Computed values

We ran DFT (r2SCAN) on Hg₈Sb₃O₄F₁₅ (P-1, #2) and found that its calculated Kane energy at the minimum direct band gap is 0.21 eV.

When KH₄ClF₄ (I4₁/a, #88) is calculated with hybrid DFT (HSE06), the calculated band gap Eg is 7.64 eV.

We ran r2SCAN+rVV10 on Zn2P2S6 (C2/m) and found that its mh* along the heaviest direction is 5.71 mₑ, its splitting between the top two valence bands at the VBM is 0.74 eV, its minimum CB to CB+1 separation ΔE_min around the CBM is 1.14 eV, its minimum VB1–VB2 splitting over states near the VBM is 0.40 eV and its average in-plane hole effective mass is 0.53 mₑ.

We ran r2SCAN+D4 on Si₆IBr (P2/m, #10) and found that its electron effective mass for density of states calculations is 2.00 mₑ, its minimum CB to CB+1 separation ΔE_min around the CBM is 0.03 eV, its lightest principal electron mass is 0.17 mₑ, its heaviest principal electron mass is 34.38 mₑ, its energy of the next band above the CBM at the same k-point, relative to the CBM is 0.65 eV and its hole density-of-states effective mass is 0.80 mₑ.

We ran DFT (r2SCAN) on Ti2IrB2 (Cmmm) and found that its formation energy is -1.04 eV per atom.

We ran time-dependent LDA on WRu4B7 (P-6m2) and found that its position of the main maximum of −Im(1/ε) in TD-DFT is 27.4 eV.

When LiMg4Au5Ge5 (Imm2) is calculated with DFT (r2SCAN), the smallest principal value of ħω_p is 5.83 eV, the planar-surface αs is 32 %, the LSPR quality factor −ε′/ε″ (λ = 633 nm) is 1.79, the reflectance R at λ = 633 nm is 76 %, the luminous transmittance in daylight (10 nm film) is 63 % and the 633 nm reflectivity contrast between light polarizations is 1 points.

We ran DFT-PBE on MoZrP (P-62m, #189) and found that its calculated density is 7.53 g/cc, its energy relative to competing phases is -60 meV per atom, its atomisation energy per atom is 6.34 eV per atom and its density of states at the Fermi energy is 0.43 per eV per atom.

We ran Boltzmann equation in r2SCAN, with Te's mass set to 79 on Cu4TiTe4 (P-43m) (temperature: 300, mass of: Te, mass: 79.0) and found that its κl,avg (300 K, BTE, r2SCAN, mass of one element modified) is 5.10 W/m-K, its phonon thermal conductivity κph in the highest-κ direction at 300 K, from the Boltzmann equation with r2SCAN and a modified mass for one element is 5.10 W/m-K, its lowest directional κL at 300 K (r2SCAN, phonon BTE, mass of one element altered) is 5.10 W/m-K, its ratio of maximum to minimum directional lattice thermal conductivity at 300 K from the Boltzmann transport equation with r2SCAN and an altered atomic mass for one element is 1.00, its mean phonon thermal conductivity of the isotopically pure crystal at 300 K from the Boltzmann transport equation in r2SCAN, with the mass of one element altered is 5.13 W/m-K and its mean phonon Γ/ω at 300 K (r2SCAN BTE, atomic mass of one species altered) is 1.9 %.

We ran r2SCAN+rVV10 on Hf₂MgN₃ (P-3m1, #164) and found that its smallest principal value of ħω_p is 2.34 eV, its planar-surface αs is 53 %, its LSPR quality factor −ε′/ε″ (λ = 633 nm) is 0.11 and its reflectance R at λ = 633 nm is 43 %.

We ran DFT (r2SCAN) on MgB₂C₂ (I4/mcm, #140) and found that its electronic dielectric constant is 13.69, its min ω_opt(Γ) is 91 cm-1 and its top of the phonon spectrum at Γ with the LO–TO correction applied is 1389 cm-1.

We ran r2SCAN+rVV10 on SnK₂H₂S₃ (Cm, #8) and found that its calculated Eg (direct) is 2.22 eV.

We ran PET-MAD, anharmonic (SCPH) (on a structure that the potential relaxed and DFT didn't) on Cs2PoI6 (Fm-3m) (temperature: 300) and found that its lowest static phonon frequency in the supercell at 300 K (SCPH, machine-learned potential) is 14 cm-1, its lowest static phonon frequency among unit-cell-doubling modes at 300 K from SCPH using a machine-learning interatomic potential is 16 cm-1, its SCPH anharmonicity score at 300 K computed with a machine-learned interatomic potential is 0.32, its F_vib(300 K, SCPH, MLIP) is -109.5 meV per atom and its lowest temperature of dynamical stability from SCPH with an MLIP is 0.0 K.

When LiN (Immm, #71) is calculated with DFT (r2SCAN), the logarithmic average phonon frequency ω_log in r2SCAN is 36.3 meV and the λ⟨ω²⟩ (r2SCAN) is 747 meV².

When scheelite-type ZnCaF₄ is calculated with vdW-DF3-opt2, the calculated band gap Eg is 5.21 eV.

When AlGaO₃ (R3m, #160) is calculated with a calculation of effective masses (r2SCAN on HSE06's structure, without spin-orbit coupling), the minimum eigenvalue of the hole effective-mass tensor is 0.48 mₑ, the mh* along the heaviest direction is 3.47 mₑ, the splitting between the top two valence bands at the VBM is 0.98 eV, the minimum CB to CB+1 separation ΔE_min around the CBM is 3.74 eV and the minimum VB1–VB2 splitting over states near the VBM is 0.69 eV.